Simulation summary

1. gas-phase oxidative addition Ru(chd)(CO)2 + NH3 → RuH(NH2)(chd)(CO)2, chd: 1,3-cyclohexadiene: transition-state theory with Eckart tunneling on ωB97M-V//ωB97X-D3(BJ) (remark: this method missed its lab check on rates; part of the path wasn't followed, so the barrier may be higher; may be far slower at low pressure) log10 of the reaction probability per collision (100 °C, high-pressure limit) -17.6, log10 of the reaction probability per collision (200 °C, high-pressure limit) -14.9, log10 of the reaction probability per collision (300 °C, high-pressure limit) -13.0, log10 of the reaction probability per collision (400 °C, high-pressure limit) -11.7
2. one Pb atom on free-standing monolayer 1H-MoS2 with a vacancy of one Mo and three of its S neighbours (cut from the upper face): HSE06+rVV10 on r2SCAN+rVV10 geometries (remark: not checked against measurements; leaving the opening costs more) barrier to pass through the sheet from where it lands (from above) 1.41 eV, barrier to pass through the sheet from where it lands (from below) 1.56 eV
3. Al-terminated CsCl-type RuAl(100) with a flat, clean surface, primitive surface cell: r²SCAN relaxation of the top interlayer spacing (negative if it contracts) -17.9 %
4. Cl2 on Cl-terminated Si0.5Ge0.5(100)-(2×1), with one Cl per dimer atom, coverage 0.82 per nm², reacted: split into 2 × Cl (on Si), 1 Cl-Cl bond opened: r2SCAN+rVV10 (remark: not checked against measurements; one random arrangement of the alloy; other products may be lower) reactive adsorption energy from the gas (negative if exothermic) -1.87 eV
5. step in which adsorbed IrCl3 and adsorbed H react to give adsorbed IrCl2 and adsorbed HCl on Ir(111): harmonic transition-state theory on rev-vdW-DF2 (remark: this method missed its lab check on barriers; a bond is so stretched that an adsorbate may be little more than its pieces; only an estimate, as no saddle converged) log10 of the backward rate constant in s⁻¹ (300 °C, per site at unit coverages) 10.6
6. Co(CH2CHCH2)(CO)3* fragmentation step giving Co(CO)3* + CH2CHCH2* on a CoSi(100) slab with an Co/Si mixed termination: harmonic transition-state theory on optB88-vdW//rev-vdW-DF2 (remark: the same calculation in rev-vdW-DF2 missed its lab check on barriers) log10 of the forward rate constant in s⁻¹ (200 °C) 2.2, log10 of the forward rate constant in s⁻¹ (300 °C) 4.2, log10 of the forward rate constant in s⁻¹ (400 °C) 5.7, log10 of the backward rate constant in s⁻¹ (300 °C, per site at unit coverages) -11.4, log10 of the reaction probability per collision from the gas (300 °C) 0.0
7. interstitial H in loosely packed, low-density amorphous InGaZnO4 (5.53 g/cm³), charge -1, hydroxyl O bonded to In at 2.19 and 2.30 Å, next O at 2.24 Å from H: r²SCAN (remark: a learned potential made the glass; this method's wavenumbers just missed their lab check) harmonic O-H stretch wavenumber 3672 cm-1, O-H bond length 0.970 Å, Bader charge of H 0.56 e
8. pristine Ru(0001), surface Ru atom (bonded to 9 Ru, and to N of the adsorbate; 0.1 Å above the adsorbate-free surface's top heavy atom; one of 2 alike) beside reacted SiH(NMe2)3 (split into C6H18N3Si (on Ru) and H (on Ru)), adsorbed at an areal density of 0.99/nm²: r2SCAN+rVV10 (remark: other products may be lower) shortest bond length Ru-Ru 2.61 Å, longest bond length Ru-Ru 2.81 Å, bond length Ru-N (to the adsorbate) 2.24 Å
9. germanium (Ge), diffusion of interstitial He, path: the lowest for long-range travel, charge 0: GGA-PBEsol (remark: the same calculation in r2SCAN missed its lab check) lowest principal value of the saddle's elastic dipole less the ground state's orientation average (positive if it expands the crystal) -1.9 eV, middle principal value of the saddle's elastic dipole less the ground state's orientation average (positive if it expands the crystal) 2.6 eV, highest principal value of the saddle's elastic dipole less the ground state's orientation average (positive if it expands the crystal) 2.6 eV
10. a-In–Ga–Zn–O with cation ratio In:Ga:Zn = 2:1:2, Zn atom (bonded to 4 O; 2.88 Å from the defect) at an O vacancy holding two H (charge 0; as two H on metals; the missing O was bonded to 1 In, 1 Ga and 2 Zn; nearest metals Zn at 2.0 Å, Zn at 2.0 Å, Ga at 2.5 Å, In at 2.8 Å and Zn at 3.1 Å): LAK on r2SCAN geometries (remark: such values missed their lab check; a learned potential made the glass; includes a lasting rearrangement of the glass) quadrupole coupling C_Q of ⁶⁷Zn 8.5 MHz
11. amorphous indium-gallium oxide (1:1 In:Ga), O atom (bonded to 2 In and 1 Ga; 3.42 Å from the defect) at an O vacancy (charge +2; the missing O was bonded to 2 In and 1 Ga; nearest metals In at 2.2 Å, In at 2.2 Å, Ga at 2.3 Å, Ga at 3.5 Å and Ga at 3.5 Å): r²SCAN (remark: such values missed their lab check; a learned potential made the glass) quadrupole coupling C_Q of ¹⁷O 5.65 MHz, field-gradient asymmetry η 0.31
12. atomic H adsorbed on Si-terminated Mo3Si(110): rev-vdW-DF2 (remark: this method missed its lab check) formation energy (against H2(g)) -0.09 eV
13. gaseous SiCl2(SMe)⁻, singlet, anion of: dichloro(methanethiolato)silicon: ωB97X-D3(BJ) Si-Cl distance (center to ligand) 2.204 Å, Si-S distance 2.207 Å, Cl-Si-Cl angle 96 degrees, Cl-Si-S angle 98 degrees
14. CoSi2(111) (bare, Si-Co-Si termination), I atom (bonded to Si, and to Co of the surface) of intact adsorbed SiH2I2, adsorbed at an areal density of 0.91/nm²: r2SCAN ΔSCF on r2SCAN+rVV10 geometries (remark: not checked against measurements; at best metastable, as a reacted form is lower) core-level I 3d5/2 binding-energy shift (relative to I bonded to Si in gaseous SiH2I2, after adding the adsorbate-free surface's work function) -0.88 eV, initial-state part of the I 3d5/2 shift (relative to I bonded to Si in gaseous SiH2I2, after adding the adsorbate-free surface's work function) 1.90 eV, final-state (screening) part of the I 3d5/2 shift (relative to I bonded to Si in gaseous SiH2I2, after adding the adsorbate-free surface's work function) -2.78 eV
15. O vacancy near the interface of SiO2 on Si0.5Ge0.5(001) strained to Si, in a-SiO2, 0.7 Å from interface 2, site bonded to 2 Si, E_F at the Si0.5Ge0.5 VBM, referenced to molecular O2: r²SCAN (remark: one site in one model; includes a wider rearrangement of the stack; the carrier is trapped on other atoms nearby; not converged with the cell's size; not checked against measurements) formation energy (charge -2) 8.20 eV
16. w-Al0.67Sc0.33N:Ga with Ga at 16.7% of cation sites, (0001) film under +3% biaxial strain, one quasirandom Al24Sc16Ga8N48 supercell, lowest of the unconstrained polarization-reversal paths found, 48 f.u. reversed: r²SCAN (remark: not checked against measurements) switching barrier 51.0 meV per formula unit
17. TiCp2Me2 adsorbed on bare Cu(111), coverage 1.14 per nm², intact: r2SCAN+rVV10 shortest bond from adsorbate H to surface Cu 2.12 Å, largest change in Ti-C bond length on adsorption -0.022 Å, largest change in C-H bond length on adsorption 0.015 Å
18. free-standing HfO2 slab (parent phase: monoclinic P21/c, orientation: (100), cation layers: 6), 2 NH3 adsorbed on each surface per 27 Å² cell: LDA on r2SCAN+rVV10 geometries (remark: not checked against measurements) surface energy (mean of both faces, relative to the crystal and free NH3 at 0 K) 0.09 J/m2, energy relative to the bulk monoclinic (P21/c) phase and free NH3 at 0 K 25.6 meV per cation, energy change from the bare film (per NH3 taken up, negative if favorable) -1.651 eV
19. Cl substituting for Cu at the (211) twin boundary in θ-CuAl2, number of solute atoms per unit GB area = 1.36 nm⁻²: RPBE (remark: not checked against measurements; may include another fault beside the boundary) segregation energy from the same sort of site in bulk CuAl2 (negative if bound) (most stable site) -0.96 eV
20. fluorinated alpha-Al2O3(0001), 10.2 F/nm², reaction Al(NMe2)2* + F* + HNMe2(g) → Al(NMe2)3* + HF(g) at a top Al atom (originally bonded to 3 F and 3 O), on a reconstructed surface, cell area 1.37 nm²: r2SCAN+rVV10 (remark: not checked against measurements; a state may be metastable; the starting site has a lower form; the surface has many rebuilt forms, and lower ones may exist) reaction energy of the ligand's uptake 1.38 eV
21. threefold-coordinated Si atom (C_3≡Si•) near the interface of SiO2 on polar 4H-SiC faces, 0.8 Å into the 4H-SiC from interface 1, the Si face, (0001), of 4H-SiC against SiO2, total charge 0, reaction: Si-H + HCl → Si-Cl + H2: r²SCAN (remark: one path at one site in one model; only H's modes are counted; not checked against measurements) zero-point correction to the forward barrier (with hydrogen) -0.056 eV, zero-point correction to the forward barrier (with deuterium) -0.040 eV, zero-point correction to the reverse barrier (with hydrogen) 0.054 eV, zero-point correction to the reverse barrier (with deuterium) 0.038 eV, zero-point correction to the reaction energy (with hydrogen) -0.110 eV, zero-point correction to the reaction energy (with deuterium) -0.078 eV
22. breaking of the silicon–silicon bond in SiH(GeH3)(SiH3)-SiH3 (a molecular model of SiGe) by the OH⁻ ion in water, associative pathway, 3 additional explicit waters, etchant concentration 1 mol/L: PBE0-D3(BJ)/SMD//B3LYP-D4 (remark: this method missed its lab check) Gibbs energy of the reactant complex relative to the separated reactants (25 °C) 34.0 kJ/mol, Gibbs energy of the first transition state relative to the separated reactants (Si-O forms, 25 °C) 55.7 kJ/mol, Gibbs energy of the first intermediate relative to the separated reactants (adduct, 25 °C) 30.1 kJ/mol, Gibbs energy of the second transition state relative to the separated reactants (Si-Si breaks, 25 °C) 67.1 kJ/mol, Gibbs energy of the second intermediate relative to the separated reactants (with the bond broken and a new group on the center, 25 °C) 53.2 kJ/mol, Gibbs energy of the product complex relative to the separated reactants (25 °C) -35.7 kJ/mol
23. first transition state in the aqueous cleavage of the Si-O bond of SiF3-OAs(OH)2 (a cluster model of arsenic-doped oxide) by HF, 3 further explicit waters, etchant at 1 mol/L, associative path; at this point: Si-F forms and H transfer: B3LYP-D4/C-PCM Si-O distance (bond to the leaving group) 1.595 Å, magnitude of the imaginary frequency 107 cm-1, Si-F distance (forming bond) 2.405 Å, angle between the forming bond and the bond to the leaving group 81 degrees
24. (001) SrTiO3/SrZrO3 perovskite SL, 1 and 1 cation planes in turn, stress-free, space group Pc, pseudocubic axes a ≤ b: LDA (remark: the same calculation in PBEsol on the r2SCAN+rVV10 structure missed its lab check; its symmetry isn't settled) optical permittivity along a 5.20, optical permittivity along b 5.20, optical permittivity along c 5.32
25. 1T-hafnium disulfide, Ta interstitial (Ta_{i}): r2SCAN+rVV10 (remark: a lower state may be missing; the spin is unsure) local moment on the Ta atom (charge +2, in its PAW sphere) 0.48 μB, local moment on the Ta atom (charge +1, in its PAW sphere) 0.81 μB, local moment on the Ta atom (charge 0, in its PAW sphere) 0.62 μB
26. La-incorporated HfO2/SiO2 on Si(001), Si dangling bond (backed by two Si and one O) (charge +1; 0.9 Å into the Si from the Si/SiO2 interface at the channel's lower face; nearest its centre are Si at 0.0 Å, O at 1.6 Å and Si at 2.3 Å) in a stack: PBEsol on HSE06 geometries (remark: atoms' shifts narrowly missed their lab check; one small model of the interface) initial-state Si 2p binding-energy shift caused by the defect (one atom 0.0 Å from the defect's centre) 1.40 eV, initial-state O 1s binding-energy shift caused by the defect (one atom 1.6 Å from the defect's centre) 0.98 eV, initial-state Si 2p binding-energy shift caused by the defect (mean over 2 atoms 2.3 Å from the defect's centre) 0.66 eV, initial-state Si 2p binding-energy shift caused by the defect (one atom 3.0 Å from the defect's centre) 0.48 eV, initial-state Si 2p binding-energy shift caused by the defect (one atom 3.2 Å from the defect's centre) 0.53 eV, initial-state Si 2p binding-energy shift caused by the defect (one atom 3.4 Å from the defect's centre) 0.42 eV
27. otherwise clean Si(001)-(2×1) surface, band of the Ge-H stretch of GeH bonded to Ge and two Si (one mode per cell) at the reacting site before the step Cl* + H* → HCl(g) (at the two atoms of one dimer (Ge-Cl and Ge-H)), 2.4 nm² per periodic cell: GGA-PBEsol (remark: not checked against measurements) infrared intensity (per cell, field normal to the surface) 14 km/mol
28. amorphous Ta2O5 with 4.7 OH per nm², reaction Ru(tmm)(CO)3 → Ru(tmm)(CO)2* + CO (Ru(tmm)(CO)3 = tricarbonyl(trimethylenemethane)ruthenium) at a full inhibitor layer of ethanol (bound by EtOH + OH* → C2H5O* + H2O; 4.7 per nm²), 1.27 nm² cell, gas at 10 Pa: transition-state theory on r2SCAN+rVV10 (remark: not checked against measurements; a surface atom is drawn up, over an unknown barrier; from a constrained structure, not a true saddle; one patch of a glass that a learned potential made; the slab has a lower form; with estimated vibrations) log10 of the prefactor of the reaction from the adsorbed state in s⁻¹ (250 °C) 12.8, log10 of the rate constant of the reaction from the adsorbed state in s⁻¹ (250 °C) -22.1
29. gaseous NbO(NH2)⁻, quartet, anion of: amidooxoniobium: B2GP-PLYP-D3(BJ)//ωB97X-D3(BJ) (remark: the doublet is spin-contaminated, so the true gap may differ much; a ground state's spin is unsure) electronic energy of the doublet relative to the quartet 0.07 eV
30. dissociation of adsorbed RhH(PF3)2 into adsorbed Rh(PF3)2 and H on Rh(111): harmonic transition-state theory on RPBE//rev-vdW-DF2 log10 of the backward rate constant in s⁻¹ (300 °C, per site at unit coverages) 12.3
31. transition state in the aqueous cleavage of the Ti-O bond of TiF3-OTi(OH)3 (a cluster model of TiO2) by acid hydrolysis with H3O⁺, 3 further explicit waters, etchant at 1 mol/L, hydrolysis; at this point: Ti-O breaks: ωB97M-V/SMD//B3LYP-D4 Ti-O Wiberg bond order (bond to the leaving group) 0.04, intrinsic atomic orbital charge on the central Ti 1.68 e, intrinsic atomic orbital charge on the leaving O -0.76 e
32. gaseous GaMe2(hfac)⁻, doublet, anion of: (hexafluoroacetylacetonato)dimethylgallium: ωB97X-D3(BJ) Ga-C distance (center to ligand) 1.985 Å, Ga-O distance (center to ligand) 1.915 Å, C-Ga-C angle 122 degrees, smallest C-Ga-O angle 108 degrees, largest C-Ga-O angle 109 degrees, O-Ga-O angle 99 degrees